First-principles data

[r²SCAN] c-In2O3, substitutional Sn impurity at the In site complexed with an O vacancy defect: metastable E(3+/2+) - E_VBM = 1.35 eV, metastable E(2+/1+) - E_VBM = 1.28 eV
[r²SCAN] monoclinic HfO2 [P21/c], substitutional C impurity at the O site complexed with a substitutional Ti impurity at the Hf site: metastable E(5+/4+) - E_VBM = 0.60 eV, metastable E(4+/3+) - E_VBM = 1.65 eV, metastable E(3+/2+) - E_VBM = 1.46 eV, metastable E(2+/1+) - E_VBM = 2.30 eV, metastable E(1+/0) - E_VBM = 2.54 eV, metastable E(0/1-) - E_VBM = 2.26 eV